| Crystal | Symmetry | Case | Theory | Remark | Surface energy [J/m2] |
|---|---|---|---|---|---|
| PRhSe(302) surface | P213, cubic | - | r2SCAN meta-GGA | - | 1.50 |
| Cr2GeO6(110) surface | P42/mnm, tetragonal | - | r2SCAN meta-GGA | - | 1.02 |
| Be3Rh4Si(100) surface | I4/mmm, tetragonal | - | r2SCAN meta-GGA | - | 2.45 |
| BeCd4Te5(132) surface | I-4, tetragonal | - | r2SCAN meta-GGA | - | 0.29 |
| ScInS3 | I41/amd | (001) surface | r2SCAN+rVV10 | - | 0.53 |
| Dy2GePd(012) surface | P21/m, monoclinic | - | r2SCAN meta-GGA | - | 1.09 |
| ordered TiGe0.25Si0.75(014) surface | P21/m, monoclinic | - | GGA-PBEsol | - | 1.65 |
| V2InN | P63/mmc | (10-11) surface | GGA-PBEsol | - | 1.65 |
| α-cuprous aluminum tetrachloride(112) surface | - | - | r2SCAN meta-GGA | - | 0.12 |
| Co2Ge3Zr3(010) surface | Cmcm, orthorhombic | - | r2SCAN meta-GGA | - | 1.48 |
| BeSiZr2(111) surface | Amm2, orthorhombic | - | r2SCAN meta-GGA | - | 2.00 |
| ordered LiTa0.125Nb0.875O3(10-11) surface | R3, rhombohedral | different surface termination | r2SCAN meta-GGA | - | 0.93 |
| B4Fe2Mo(114) surface | Immm, orthorhombic | - | r2SCAN meta-GGA | - | 2.30 |
| GaNb48Si15(110) surface | P1, triclinic | - | r2SCAN meta-GGA | - | 2.19 |
| Ag3NO3Se(10-14) surface | R3c, rhombohedral | - | r2SCAN meta-GGA | may be polar | 0.61 |
| W3Re | Fm-3m | (211) surface | GGA-PBEsol | - | 3.59 |
| B3Pd16(310) surface | C2/c, monoclinic | - | RPBE | - | 1.15 |
| Ag4LaMg6(11-21) surface | P-6m2, hexagonal | - | r2SCAN meta-GGA | - | 0.92 |
| Fe8Mn(211) surface | I4/mmm, tetragonal | - | r2SCAN meta-GGA | - | 2.54 |
| Ni8PSi2(010) surface | C2/m, monoclinic | NSP calculation | r2SCAN meta-GGA | - | 2.04 |
| GaSiTi6(20-21) surface | P-6m2, hexagonal | - | r2SCAN meta-GGA | - | 2.03 |
| Ga15Mo8O48Tl(100) surface | Fmm2, orthorhombic | - | r2SCAN meta-GGA | - | 2.52 |
| Cs4Se9Sn3Sr(13-41) surface | R3, rhombohedral | - | r2SCAN+rVV10 | perhaps lowered by a distortion | 0.43 |
| AgGaHg2S4(110) surface | Pmn21, orthorhombic | - | r2SCAN+rVV10 | - | 0.34 |
| ErIrP(103) surface | I41md, tetragonal | - | r2SCAN meta-GGA | - | 1.62 |
| Cu3Mg2Pd(11-20) surface | R-3m, rhombohedral | - | r2SCAN meta-GGA | - | 1.42 |
| AlFe3Si2(0001) surface | P-3m1, trigonal | NSP calculation | r2SCAN meta-GGA | - | 2.84 |
| Al2CNOSc(10-11) surface | R-3m, rhombohedral | - | r2SCAN meta-GGA | - | 1.98 |
| Nd4O14SnTi3(20-25) surface | R-3m, rhombohedral | - | r2SCAN meta-GGA | may be polar | 1.27 |
| MoN2Zr(110) surface | Pnma, orthorhombic | - | r2SCAN meta-GGA | - | 2.15 |
| Ag2HgSiSe4 | I-42m | (103) surface | r2SCAN+rVV10 | - | 0.43 |
| BeNi3Ti2(11-22) surface | P63/mmc, hexagonal | - | r2SCAN meta-GGA | - | 2.37 |